MgYAg2 (P4/mmm) was studied in PBEsol, where its calculated bandgap energy equals 0.00 eV.
Within r2SCAN, LaTiP2O8 (C2) is found to have a highest spin moment of any atom of 0.745 μB.
Within PET-OMat-S (machine-learned potential), the (111) face of MoZn3 (Pm-3m) (8.8 Å thick film) is found to have a surface energy of 1.65 J m⁻².
Within r2SCAN, Sr2Zn2BiAsF2 (Imma) is found to have an electron band mass of 0.20 m0.
The (110) face of UAs (Pm-3m) (9.8 Å thick film) was studied in PBEsol (remark: doubtful: the result may have an error that comes from the set-up or the analysis), where its highest spin moment of any atom equals 2.225 μB.
ordered InTe0.5Se0.5 (P-3m1) was studied in rMS-RPBEl, where its harmonic mean of the directional hole effective masses equals 0.157 m0.
The (101) surface of Y2Sc4Sn3O2 (I4/mmm) (12.8 Å film) was studied in r2SCAN, where its DOS within ~0.2 eV of EF equals 0.570 states/eV per atom.
Ba2Pt6BGe (R-3m) was studied in MS-B86bl, where its DOS within ~0.4 eV of EF equals 0.300 states/eV per atom.
The (110) face of Zr5FeZn4 (P4/mmm) (9.2 Å thick film) was studied in r2SCAN, where its mean nearest-neighbour distance equals 2.797 Å, its distance between the top and bottom atomic planes of the slab equals 7.219 Å and its minimum interatomic distance equals 2.629 Å.
Within optB88-vdW, an yttrium-for-calcium substitution in CaZr2TeO8 (Cmmm) (1-in-4 replacement) (remark: doubtful: it includes the strain energy of another functional's geometry) is found to have a substitutional energy of -1.88 eV.
A neutral interstitial nitrogen atom in VCr2AlB4 (Pmmm) (32-atom simulation cell) was studied in optPBE-vdW, where its DOS within ~0.4 eV of EF equals 0.365 states/eV per atom.
Within PBEsol, the (100) face of LaFeIrSi2 (I-4m2) (8.1 Å thick film) is found to have an electron work function of 4.09 eV.
A neutral Sr vacancy in SrMg2InGe (I4mm) (25-atom cell, from the pure elements) was studied in r2SCAN, where its defect formation enthalpy ΔHf equals 2.85 eV.
Ge substituting for Ta in Ta3Al2C (P4132) (1 in 12) was studied in r2SCAN, where its lattice constant a equals 7.054 Å, its mean dopant-site bond length (CN = 2) equals 2.241 Å and its per-atom volume change ΔV/V0 equals -0.221 %.
The (11-20) face of HgInPSe (R3m) (8.4 Å thick film) was studied in r2SCAN+SOC, where its calculated Eg (direct) equals 1.287 eV.
Within HSE06, Ti3MoSi4 (Cmc2_1) (remark: doubtful: it includes the strain energy of another functional's geometry) is found to have a formation enthalpy of -0.68 eV/atom.